DFT results

r2SCAN meta-GGA predicts that an O atom (bonded to 1 In, 1 Ga and 1 Zn; 3.74 Å from the defect) at interstitial H (charge -1; as a hydroxyl; nearest metals In at 2.5 Å, In at 2.5 Å, In at 2.7 Å, Zn at 2.8 Å and Zn at 2.8 Å) in amorphous InGaZnO4 quenched at 3 K/ps (remark: not checked against measurements; a learned potential made the glass; it may ionize in a larger cell; metals trap two of the electrons, and in HSE06 such forms are almost never as stable as charge +1; includes a lasting rearrangement of the glass; without the cell's charged background, about 0.2 eV higher per unit of positive charge; with the core hole its sign may differ) has an initial-state O 1s core-level binding energy shift relative to the O average in the defect-free film of -0.11 eV and a ΔE_B(O 1s, initial state) with respect to the same site in the defect-free cell of 0.11 eV.